With HSE06, we obtain for SnSi5C6 (Pmm2) a calculated minimum direct energy gap of 1.798 eV and a direction-averaged hole mass m_h (harmonic mean) of 0.565 m_0.